DFT results

Formula, Symmetry, Method, net magnetization [μB per atom]
In₂ScTi₅Ag₄, "I4/mmm, No. 139", HISS, 0.80